YbMnSi (Pnma) was studied in DFT-r2SCAN, where its distance between the nearest manganese and silicon atoms equals 2.56 Å and its distance between the nearest ytterbium and silicon atoms equals 2.98 Å.
GaZn₂Rh₅Y₂ (P4/mbm, #127) was studied in DFT-r2SCAN, where its distance between the nearest rhodium and zinc atoms equals 2.46 Å, its distance between the nearest rhodium and gallium atoms equals 2.67 Å and its distance between the nearest yttrium and zinc atoms equals 2.72 Å.
Al2S3 (Fddd) was studied in DFT-r2SCAN, where its distance between the nearest aluminum and sulfur atoms equals 2.36 Å.
Within r²SCAN+U+rVV10, NiCu₃Br₈ (C2/m, #12) is found to have a distance between the nearest copper and bromine atoms of 2.42 Å and a distance between the nearest nickel and bromine atoms of 2.49 Å.
Within r²SCAN+rVV10, Na2Ce2USe6 (C2/m) is found to have a distance between the nearest uranium and selenium atoms of 2.83 Å, a distance between the nearest cerium and selenium atoms of 2.96 Å and a distance between the nearest sodium and selenium atoms of 3.02 Å.
Within DFT-r2SCAN, AuLa₅ (Cm, #8) is found to have a distance between the nearest lanthanum and gold atoms of 3.12 Å and a smallest lanthanum–lanthanum separation d_min of 3.52 Å.
C16H28Cl2N4PdS2 (P-1) was studied in r²SCAN+rVV10, where its distance between the nearest hydrogen and carbon atoms equals 1.08 Å, its distance between the nearest nitrogen and carbon atoms equals 1.35 Å, its distance between the nearest carbon and sulfur atoms equals 1.81 Å, its distance between the nearest palladium and carbon atoms equals 2.02 Å and its distance between the nearest palladium and chlorine atoms equals 2.32 Å.
Within DFT-r2SCAN, VNbSi₄ (P2, #3) is found to have a smallest silicon–silicon separation d_min of 2.46 Å, a distance between the nearest vanadium and silicon atoms of 2.49 Å and a distance between the nearest niobium and silicon atoms of 2.57 Å.
MnY₂B₁₀ (Pbam, #55) was studied in DFT-r2SCAN, where its smallest boron–boron separation d_min equals 1.66 Å, its distance between the nearest manganese and boron atoms equals 2.11 Å and its distance between the nearest yttrium and boron atoms equals 2.86 Å.
ScSr₈ (I4/mmm, #139) was studied in DFT-r2SCAN, where its smallest strontium–strontium separation d_min equals 3.88 Å and its distance between the nearest strontium and scandium atoms equals 3.99 Å.
Within DFT-r2SCAN, Zn₄Ba₃Si₄ (Immm, #71) is found to have a smallest silicon–silicon separation d_min of 2.45 Å, a distance between the nearest zinc and silicon atoms of 2.49 Å and a distance between the nearest barium and zinc atoms of 3.34 Å.
C28H16Br4N4 (P-1) was studied in r²SCAN+rVV10, where its distance between the nearest carbon and hydrogen atoms equals 1.08 Å, its smallest carbon–carbon separation d_min equals 1.26 Å, its distance between the nearest carbon and nitrogen atoms equals 1.34 Å and its distance between the nearest carbon and bromine atoms equals 1.89 Å.
PdNb₂Ta₂ (Fmmm, #69) was studied in DFT-r2SCAN, where its distance between the nearest niobium and palladium atoms equals 2.76 Å and its smallest tantalum–tantalum separation d_min equals 2.83 Å.
VMoAl (Cmcm) was studied in DFT-r2SCAN, where its distance between the nearest vanadium and molybdenum atoms equals 2.59 Å and its distance between the nearest vanadium and aluminum atoms equals 2.64 Å.
Within DFT-r2SCAN, BaNbO₁₆I₅ (Cc, #9) is found to have a distance between the nearest niobium and oxygen atoms of 1.74 Å, a distance between the nearest iodine and oxygen atoms of 1.78 Å and a distance between the nearest barium and oxygen atoms of 2.62 Å.
Within r²SCAN+rVV10, GaCdSbS (R3m, #160) is found to have a distance between the nearest gallium and sulfur atoms of 2.33 Å, a distance between the nearest cadmium and sulfur atoms of 2.60 Å and a distance between the nearest gallium and antimony atoms of 2.60 Å.